Simulation summary

Ga2Br2Cl [P-1] by HSE -> calculated band gap 2.39 eV
stannite-type Cu2FeSnSe4 by HSE -> calculated band gap 1.03 eV; vs experiment: Cu2FeSnSe4 (stannite, I-42m): optical gap = 1.05 eV (approximate, film grown at 350 C, UV-visible spectrophotometry)
MgMnAs2O7 [P2_1/c] by HSE -> calculated band gap 3.65 eV
FeAgSb6 [C2/m] by HSE -> calculated band gap 0.00 eV
Na3CeZr2Te6 [C2/m] by HSE -> calculated band gap 0.00 eV
NbAsO4 [P21] by HSE -> calculated band gap 4.00 eV
CuGa3As2Te2 [P-4m2] by HSE -> calculated band gap 0.93 eV
CuNi3Se4 [P-4m2] by HSE -> calculated band gap 0.00 eV
KGaGe [P-6m2] by HSE -> calculated band gap 0.48 eV
Ba3GaS4Br [Pnma] by HSE -> calculated band gap 4.07 eV
Tl2SiSe2S [C2/m] by HSE -> calculated band gap 2.21 eV
ZrGeTe3Se [Cmc21] by HSE -> calculated band gap 0.93 eV